Calculated properties

The I_Te defect (site 2 of 3) in monoclinic Sb4Te3 [C2/m] (site fraction 1/18) was studied in TM (remark: doubtful: it includes the strain energy of another functional's geometry), where its substitution energy equals 0.04 eV.
Within DFT-PBEsol, the Mg_Sr defect (4-fold site) in orthorhombic strontium hafnium oxide [Cmcm] (site fraction 1/8) is found to have a substitution energy of 1.99 eV.
The Ir_P defect in orthorhombic silver orthothiophosphate [Pmn21] (site fraction 1/4) was studied in rVV10 (remark: doubtful: it includes the strain energy of another functional's geometry), where its substitution energy equals 1.57 eV.
The Ga_B defect in monoclinic nickel monoboride [C2/c] (site fraction 1/16) was studied in r2SCAN+SOC (remark: doubtful: it includes the strain energy of another functional's geometry), where its substitution energy equals 1.90 eV.
Within SG4, As substituting for Se (site 1 of 4) in Pb7S3Se4 [Cm] (1 in 12) (remark: doubtful: it includes the strain energy of another functional's geometry) is found to have a substitution energy of 1.66 eV.
The Zr_Ta defect in cubic IrRuScTa [F-43m] (site fraction 1/8) was studied in rMS-RPBEl (remark: doubtful: it includes the strain energy of another functional's geometry), where its substitution energy equals -0.94 eV.
Within DFT-r2SCAN, Ga substituting for Ge in Mn2Ge [P63/mmc] (1 in 12) (remark: doubtful) is found to have a substitution energy of -0.16 eV.
The Re_Ni defect in fluorite-type nickel disilicide (site fraction 1/8) was studied in DFT (LDA) (remark: doubtful: it includes the strain energy of another functional's geometry), where its substitution energy equals 1.47 eV.
The Si_P defect in trigonal GaInPSb [P3m1] (site fraction 1/9) was studied in optPBE-vdW, where its substitution energy equals 1.19 eV.
Ga substituting for Au in Au3Cu2Zn3 [P-62m] (1 in 9) was studied in DFT-HSE06 (remark: doubtful: the k-mesh, or the interpolation on it, may be too coarse), where its substitution energy equals 0.23 eV.
Within DFT-HSE06, the Hf_Ti defect (next to 1 Ti, 12 V and 3 Zr) in trigonal ordered Zr0.25Ti0.75V2 [P3m1] (site fraction 1/9) is found to have a substitution energy of -0.10 eV.
The Y_W defect in D019 Ir3W [P63/mmc] (site fraction 1/6) was studied in MS-PBEl (remark: doubtful: it includes the strain energy of another functional's geometry), where its substitution energy equals -0.15 eV.
Within DFT-r2SCAN, the Cu_Ni defect in inverse spinel diiron nickel tetraoxide [Imma] (site fraction 1/4) (remark: doubtful) is found to have a substitution energy of 1.11 eV.
Within DFT-r2SCAN, the O_N defect in orthorhombic AlN2Zr4 [Cmcm] (site fraction 1/8) is found to have a substitution energy of -1.55 eV.
The Sn_In defect in monoclinic GeIn2O7Si [Cm] (site fraction 1/6) was studied in SevenNet-0 (machine-learned potential), where its substitution energy equals 0.41 eV.
Within r2SCAN+D3(BJ)-ATM, the As_Se defect (site 3 of 7) in monoclinic SSe7Sn3Ti [Pm] (site fraction 1/14) (remark: doubtful: it includes the strain energy of another functional's geometry) is found to have a substitution energy of 1.71 eV.
Within DFT-PBEsol, the Mn_Nb defect (site 1 of 2) in triclinic Nb3Ni5Sb5 [P1] (site fraction 1/6) is found to have a substitution energy of 1.66 eV.
Within PET-MAD-S 1.6 (machine-learned potential), the Bi_Pd defect in B2 CuPd (site fraction 1/16) is found to have a substitution energy of 0.88 eV.
The Ge_P defect in trigonal Ag2BaP2Sr [P-3m1] (site fraction 1/8) was studied in r2SCAN+rVV10, where its substitution energy equals 1.38 eV.
Within PET-OMAD-S (machine-learned potential), P substituting for C (next to 3 Ta and 3 Ti) in TaTi2C3 [P-3m1] (1 in 12) is found to have a substitution energy of 1.42 eV.
As substituting for Cd in stannite Cu2CdSiTe4 [I-42m] (1 in 4) was studied in SevenNet-0 (machine-learned potential), where its substitution energy equals 1.33 eV.
The Sn_Ti defect in β-dialuminium titanium pentaoxide [Cmcm] (site fraction 1/6) was studied in optB86b-vdW (remark: doubtful: it includes the strain energy of another functional's geometry), where its substitution energy equals 4.69 eV.
Within DFT-r2SCAN, Mo substituting for Ti in Ti2Nb3Ge3 [P63/mcm] (1 in 8) is found to have a substitution energy of 0.72 eV.
Within rMS-RPBEl, the Pb_Ga defect (4-fold site) in orthorhombic Ga3Pt4SiY2 [C222] (site fraction 1/9) (remark: doubtful: it includes the strain energy of another functional's geometry) is found to have a substitution energy of 2.39 eV.